Task: estimate the r2SCAN+rVV10 result for C1 Cl1 Cs3 O3 (space group #167).
Answer: volume 25.7 Å³/atom

Q: What does r2SCANh give for In1 Lu1 O3 (space group #185)?
A: The theoretical band gap is 3.16 eV.

Task: estimate the r²SCAN result for the (121) surface of PdPt4 (space group I4/m).
Answer: work function 5.60 eV

Task: estimate the r²SCAN result for Mn1 Ru6 Si5 (space group #65).
Answer: elongation of the equilibrium shape 1, flatness of the equilibrium shape 1.04, mean surface energy of the equilibrium shape 1.93 J/m², formation energy of a 5 nm particle -0.436 eV per atom and sphericity of the equilibrium shape 0.93

Task: estimate the r²SCAN result for the La1 Pt2 Zn4 (211) surface (space group #136).
Answer: work function 3.85 eV

Q: What does HSE06 give for Al1 Mn1 Si1 (space group #139)?
A: The theoretical band gap is 0.00 eV.

Task: estimate the r²SCAN result for Na4 O5 Te1 (space group #2).
Answer: net moment 0.00 μB/atom

Task: estimate the r²SCAN result for As1 Cu3 S4 (space group #215).
Answer: density 3.61 g/cm³, energy above competing phases 299 meV/atom and cohesive energy 3.30 eV/atom
Experiment gives As1 Cu3 S4 (enargite, Pmn21) a density of 4.45 g/cm³ (specific gravity).